V2MoGe2 (space group P4/mbm)
functional: GGA-PBEsol
volume per atom: 14.1 Å³/atom

Ba2HfO4 (space group No. 139)
functional: GGA-PBEsol
volume per atom: 16.3 Å³/atom